First-principles data

With MACE-MPA-0 (machine-learned potential), we obtain for Cd2SSe in P4/mmm ([001] axis strained uniaxially by +1.6%) an E_strain of 1.426 meV atom⁻¹ and a uniaxial normal stress (compression negative) of 1.240 GPa. Calculations on Ti4Ni4GeSi3 in Pm with WC yield a mean density of states in a window of roughly ±0.4 eV centred on E_F of 0.534 states/eV per atom. With PET-MAD-S 1.6 (machine-learned potential), we obtain for HgCuAs in P4/nmm (6 GPa) an average volume per atom of 17 Å3/atom. With revTPSS, we obtain for VSnO4 in Cmmm a net magnetization of 0.2 μB/atom. With DFT-PBEsol, we obtain for Ta3V7Ge6 in P-62m (+4.5% biaxial strain in (10-10), no Poisson relaxation) a mean NN distance of 2.559 angstrom, a shortest center-to-vertex distance in the Ta coordination polyhedron of 2.614 angstrom and a maximum distance from Ta to its first-shell neighbors of 3.375 angstrom. Calculations on Ni3AgBi in P-6m2 with DFT (LDA) yield an enthalpy of formation of 0.4 eV per atom. Calculations on Sr2HfZrO6 in Fm-3m with revTPSS yield a calculated minimum direct band gap of 3.603 eV. With MS2, we obtain for TaMoSe3Te in P3m1 a mean density of states in a window of roughly ±0.2 eV centred on E_F of 0.587 states/eV per atom.